First-principles data

We ran r²SCAN on the Ta-Nb-Mo compound TaNbMo (Fmm2, No. 42) and found that its B$_0$ is 210 GPa. Experiment gives TaNbMo (bcc, Im-3m) a bulk modulus of 174 GPa (polycrystal, as laser-clad deposit, some gas porosity).
We ran r²SCAN on VRhPtZn (P4mm) and found that its B$_0$ is 210 GPa.
When the Sr-Cu-Zn compound SrCu$_2$Zn$_5$ (Immm, No. 71) is calculated with r²SCAN, the B$_0$ is 65 GPa.
We ran r²SCAN on the copper iron sulfide Cu$_4$FeS$_4$ (I$\bar{4}$2m, No. 121) and found that its B$_0$ is 85 GPa.
When Mo2Rh9Zn (P4/mmm) is calculated with r²SCAN, the B$_0$ is 264 GPa.
When the Mg-Co-Zn compound MgCoZn (Imma, No. 74) is calculated with r²SCAN, the B$_0$ is 96 GPa.
We ran r²SCAN on SrCu4Al6 (P-6m2) and found that its B$_0$ is 96 GPa.
When Mg4Pd5Sn (P4/mmm) is calculated with r²SCAN, the B$_0$ is 107 GPa.
We ran r²SCAN+rVV10 on Ba$_2$Ca$_2$Sb$_2$Se (I4/mmm, No. 139) and found that its B$_0$ is 37 GPa.
We ran r²SCAN on the Sr-Rh-Ir-Sn compound Sr$_2$RhIr$_3$Sn$_4$ (P$\bar{4}$m2, No. 115) and found that its B$_0$ is 112 GPa.
When the Ag-Au-Zn compound Ag$_8$AuZn$_2$ (C2/m, No. 12) is calculated with r²SCAN, the B$_0$ is 109 GPa.
We ran r²SCAN on stillwellite-type CaBPO$_5$ and found that its B$_0$ is 107 GPa.
We ran r²SCAN+rVV10 on the calcium lanthanum gold selenide CaLaAuSe$_3$ (Cmcm, No. 63) and found that its B$_0$ is 52 GPa.
When AgNbS2 (P63/mmc) is calculated with r²SCAN, the B$_0$ is 98 GPa.
We ran r²SCAN+rVV10 on C22H27Cl2NPb (C2) and found that its B$_0$ is 13 GPa.
When Rb2TiO3 (Cmce) is calculated with r²SCAN, the B$_0$ is 35 GPa.